Calculated properties

## RbIrCl6 in R-3m, No. 166
r2SCAN+rVV10 results
m_n* parallel to the (001) plane: 5.3 m_e
electron effective mass along the c axis: 13 m_e

## 3R-zirconium dichloride
r2SCAN+rVV10 results
m_n* parallel to the (001) plane: 0.83 m_e
electron effective mass along the c axis: 0.93 m_e